DFT results

With DFT (r2SCAN), we obtain for an In atom (with a share of the trapped electrons; neighbours O at 2.09, 2.12 and 2.19 Å; nearest metal Zn at 2.65 Å; 1.49 Å from the defect) at an O vacancy (charge 0; the missing O was bonded to 1 In and 3 Zn; nearest metals In at 1.5 Å, Zn at 2.0 Å, Zn at 2.1 Å, Zn at 2.2 Å and Ga at 3.9 Å) in amorphous-phase InGaZnO₄ (remark: a learned potential made the glass) a change in atomic-sphere s occupancy Δns (same atom, with the defect minus without) of 0.16.